HSE06 ΔSCF on r²SCAN+rVV10 geometries predicts that a C atom (bonded to 3 H and Ga; one of 3 alike) of intact adsorbed GaMe3 on hydroxylated MgO(111) (13.1 bridging OH/nm²) (surface coverage 1.09 nm⁻²) (remark: not checked against measurements) has a ΔBE(C 1s) vs. C bonded to 3 H and Ga in GaMe3(g) of -2.76 eV.

r²SCAN predicts that the Al_Si substitutional defect at the (114) symmetric [1-10]-tilt grain boundary in C11b WSi2 (Si substitutional site, 2.6 Å off the boundary plane, 1 solute/0.82 nm²) (remark: not checked against measurements) has a segregation energy relative to a substitutional site in bulk WSi2 (negative = favorable segregation) of 0.05 eV.

r²SCAN predicts that Se on Si's site next to interstitial Ni in diamond cubic Si (Fd-3m) (net spin 0 μB at charge +2 and 1 μB at charge +1) has a ΔQ (+2/+1) of 1.09 amu^½ Å and a peak atomic displacement for the +2/+1 charge-state pair of 0.12 angstrom.

harmonic transition-state theory on r²SCAN+rVV10//rev-vdW-DF2 gives the reaction Pt(MeCp)(CH3)* → Pt(CH3)* + (MeCp)* on Pt(111) (remark: the same calculation in rev-vdW-DF2 missed its lab check on barriers; an adsorbate's ring lies on the surface, and has nearly left its metal) a log10 k_fwd (s⁻¹) at 200 °C of 8.2, a log10 k_fwd (s⁻¹) at 300 °C of 9.1 and a log10 k_fwd (s⁻¹) at 400 °C of 9.8.

PBE0-D3(BJ)/SMD//B3LYP-D4 predicts that the Ti–O bond-breaking reaction in the etching of TiO2 by aqueous HF2⁻ with NH4⁺, modeled by the Ti(OH)3-OTi(OH)3 cluster (3 extra explicit H2O, [preassociated etchant] = 1 M, via initial coordination of the entering group to the metal) (remark: this method missed its lab check; includes the metal's uptake of water; the metal may hold too few waters; forms with a further bridge, which can be much lower, were left out) has a free energy of the pre-reaction complex with respect to the isolated reactants at 25 °C of 15.0 kJ mol⁻¹, a Gibbs free energy of the first transition state (Ti-F bond formation and H transfer) relative to the separated reactants at 25 °C of 19.7 kJ mol⁻¹, a Gibbs free energy of the first intermediate (bond intact, new non-water ligand on the metal) relative to the separated reactants at 25 °C of -10.6 kJ mol⁻¹, a ΔG of TS2 vs. separated reactants (Ti–F formation, 25 °C) of -12.3 kJ mol⁻¹, a ΔG of the second intermediate vs. separated reactants (bond intact, new ligand other than H2O on the metal, 25 °C) of -43.5 kJ mol⁻¹ and a G(TS3, H transfer) − G(isolated reactants) at 25 °C of -14.0 kJ mol⁻¹.

GGA-PBEsol gives polar orthorhombic (Pca21) ZrO2 with Zn on 3.12% of the cation sites and compensating vacancies on 1.56% of the O sites ((111) film at +2% biaxial strain, one quasi-random Zr31ZnO63 cell, uniform polarization reversal with the polar and spacer layers swapping roles) (remark: not checked against measurements) a switching barrier Eb of 25.0 meV per formula unit, an energy difference between the reversed and initial states at fixed dopant positions of 11.8 meV per formula unit and a switched charge density along c divided by two (Ps) of 43.9 μC cm⁻².

HSE gives Ge on Y's site next to a vacancy of O in cubic Y2O3 (Ia-3) (in its lowest form at each charge) (remark: its two charges lie on unlike sites or axes; not checked against measurements) a charge-state transition level (3+/+) referenced to the VBM of 2.73 eV.

HSE06 on r²SCAN geometries gives an O atom (bonded to 2 In and 2 Ga; 3.07 Å from the defect) at an O vacancy (charge 0; the missing O was bonded to 1 In, 1 Ga and 1 Zn; nearest metals Zn at 1.6 Å, Ga at 1.6 Å, In at 2.2 Å, Ga at 3.2 Å and Ga at 3.7 Å) in amorphous mixed oxide of indium, gallium and zinc in the atomic proportions 3:2:1 (remark: such values missed their lab check; a learned potential made the glass) a ¹⁷O quadrupolar coupling constant C_Q of 2.79 MHz.

harmonic transition-state theory on r²SCAN+rVV10//rev-vdW-DF2 predicts that the reaction TiCp2* + H* → Ti(Cp)* + CpH* on Si/Ti-terminated Ti5Si3(0001) (remark: the same calculation in rev-vdW-DF2 missed its lab check on barriers; run without spin, with rev-vdW-DF2's change with spin added; the program warned about an electronic state; the saddle is only one stage's, and another may be higher; a much lower path may exist; DFT didn't follow the whole path) has a lg(kf/s⁻¹) at 200 °C, site-normalised, unit coverages of -12.0, a lg(kf/s⁻¹) at 300 °C, site-normalised, unit coverages of -7.6, a lg(kf/s⁻¹) at 400 °C, site-normalised, unit coverages of -4.6 and a log10 of the reverse rate constant in s⁻¹ at 300 °C, per site at unit coverages of 4.8.

rev-vdW-DF2 gives an ordered monolayer of the alkyne C20H38 (R-C≡CH → RCC* + ½ H2, R = octadecyl) on clean Ag(111) (4.63 molecules/nm², 1 per cell) (remark: this kind of calculation missed its lab check; such changes were mostly too negative) a coating-induced work function change of -1.60 eV.

r²SCAN on r²SCAN+rVV10 geometries gives the reaction Si-O + NH3 → Si-NH2 + H-O of one molecule with one Si-O bond in amorphous Y2Si2O7 (mean over 3 typical bonds) (remark: barely checked against measurements; a learned potential made the glass; probably about 0.2 eV too low, to judge by coupled cluster on molecules; the search is unsure in glasses with a metal; at some sites a higher saddle may lie on the way; at some sites it includes the molecule's move from another atom, where it may react more easily; at some sites the H passes by way of another atom) a ΔE‡ relative to the molecule's lowest minimum beside the bond of 1.07 eV.

r²SCAN on r²SCAN+rVV10 geometries predicts that a C atom (in a molecule with no bond to the surface; bonded to 3 H and C; one of 3 alike) of intact adsorbed dicobalt hexacarbonyl tert-butylacetylene on Si3N4(0001) (β phase, NH2: 6.0 nm⁻², NH: 6.0 nm⁻²) (surface coverage 0.67 nm⁻²) has a ground-state q_Bader(C) of 0.02 e, a net Bader charge of the core-ionized carbon atom, core-hole charge included of -1.08 e, a Bader electrons gained by the adsorbate upon core-hole creation (overestimates the charge transfer) of 0.05 and a range (max − min) of C 1s shifts over like atoms in the initial-state approximation of 0.17 eV.

r²SCAN predicts that a calcium-on-tantalum substitution (Ca_Ta) in TaSi2 (P6_222, no. 180) (remark: not checked against measurements) has a solution energy of Ca relative to bulk Ca and bulk Ta of 3.02 eV.

LC-ωPBE-D3(BJ)/SMD//B3LYP-D4 gives the aqueous cleavage of the B-O bond of B(OH)2-OSi(OH)3 (a cluster model of borosilicate glass) by acid hydrolysis with H3O⁺ (4 further explicit waters, etchant at 1 mol/L, associative path) (remark: this method missed its lab check; probably too high, as the hydronium must stay beside the bond) a free energy of the pre-reaction complex with respect to the isolated reactants at 25 °C of 30.3 kJ mol⁻¹, an activation free energy from the separated reactants to the first transition state (B–O bond formation) at 25 °C of 60.4 kJ mol⁻¹, a ΔG(INT1, adduct) at 25 °C relative to separated reactants of 43.9 kJ mol⁻¹, a G_rel of intermediate 2 (adduct, 25 °C, reference: reactants at infinite separation) of 61.9 kJ mol⁻¹, a relative Gibbs energy of TS3 (B-O scission and H transfer, 25 °C, separated reactants = 0) of 65.8 kJ mol⁻¹ and a ΔG of the product complex vs. separated reactants (25 °C) of 32.7 kJ mol⁻¹.

PBEsol on HSE06 geometries predicts that a silicon-on-lanthanum substitution (Si_La) in A-La2O3 (charge 0, spin 1/2, about Cs symmetry, nucleus: La with 7 O at 2.35 to 2.76 Å, 4.06 Å from the atom with the most spin, mean of 2 alike) (remark: this charge is never the stable one; probably depends on the cell's size) has an integrated spin magnetization in the atom's Voronoi volume of 0.005 electrons.

HSE gives the oxygen–silicon complex (O_i–Si_Zr) in monoclinic ZrO2 (P2_1/c, no. 14) (charge -1, spin 1/2, about C1 symmetry, nucleus: O with 4 Zr at 2.15 to 2.26 Å and 1 O at 2.37 Å, 3.95 Å from the atom with the most spin) (remark: this charge is never the stable one) a ¹⁷O Fermi contact term of -5.00 MHz, a ¹⁷O anisotropic hfi parameter (A∥ − a)/2 of -2.66 MHz, a ¹⁷O nuclear quadrupole coupling e²Qq/h of 1.28 MHz, a quadrupolar asymmetry parameter ηQ of 0.33, an integrated spin magnetization in the atom's Voronoi volume of 0.014 electrons and a net s-electron spin within the atom's projector augmented-wave sphere of 0.001 electrons.

rev-vdW-DF2//r²SCAN+rVV10 predicts that GaN(10-10) whose top Ga and N atoms bear one F and one H respectively, with 3 F substituted for each of 4.1 N per nm² (0.99 nm² surface cell) has a vacuum level shift relative to the unmodified surface, referenced to the electrostatic potential deep in the slab of 1.24 eV.

GGA-PBEsol gives Ta on the Al site at the coincidence interface between NiAl(110) and O-terminated α-quartz SiO2(0001) (1.74 nm² of interface per solute atom, surface cell ratio 15:8, relative rotation 30°, residual SiO2 strain 2.9% / 0.8%) (remark: not checked against measurements; an idealized interface, with no sites tried inside the SiO2; the partner has distorted) an energy change on moving the solute from a substitutional site in bulk NiAl to the most stable segregation site of -0.79 eV.

r²SCAN+rVV10 predicts that a neutral S atom on Si's site in H/Si(001)-(2×1) surface subjected to −3.0% in-plane biaxial strain (2.22 nm² supercell) (remark: a carrier lies partly on the slab's underside; includes a rearrangement of the surface; the dopant has lost some of that site's bonds) has a change in the cell's outward dipole (with S in the third atomic layer (between the dimer rows), from the slab with S in the ninth atomic layer) of 0.14 e Å and a change in the cell's outward dipole (with S in the fourth atomic layer (between the dimer rows), from the slab with S in the ninth atomic layer) of 0.16 e Å.

r²SCAN on HSE06 geometries gives the vacancy–lithium complex (V_N–Li_Al) in wurtzite AlN (spin-1/2 center with charge 0, near-Cs symmetry) a spin population summed over all Al atoms of 0.65 electrons, a spin population summed over all Li atoms of 0.07 electrons and a spin population summed over all N atoms of 0.28 electrons.

HISS gives the P_Si–H complex near the Si(001)/SiO2 interface (in the silicon, 7.8 Å away from interface 1) (remark: one site in one model; not checked against measurements) an energy released on binding a free H atom, with the defect in charge state +1 both before and after of 0.61 eV.

r²SCAN gives Al3Nb (I4/mmm, no. 139) (TiAl3-type (D022) structure, pulled in tension along [001] under a constant hydrostatic tension of 2 GPa, other stresses allowed to relax, stress and strain zeroed at the hydrostatic state) a deformation enthalpy at 15% elongation of 231.9 meV atom⁻¹.

r²SCAN gives an In atom (bonded to 6 O; 3.59 Å from the defect) at interstitial H (charge -1; as H on metal; nearest metals Zn at 1.6 Å, In at 1.9 Å, Zn at 2.4 Å, Zn at 3.1 Å and Zn at 3.4 Å) in amorphous In-Zn oxide (In:Zn = 1:3) (remark: such values missed their lab check, which had only other elements; a learned potential made the glass; usually not the lowest form at this charge) a C_Q(¹¹⁵In) of 77 MHz and a ηQ of 0.53.

HSE06 ΔSCF on r²SCAN geometries predicts that the silicon–arsenic complex (Si_B–As_B) in cubic BAs (charge -1, atom: As with 4 As at 2.38 to 2.72 Å and 1 Si at 2.52 Å, part of the defect) (remark: such values missed their lab check; one k-point can split like atoms by about 0.3 eV) has a change in arsenic 3d binding energy from its perfect-crystal value of -1.44 eV.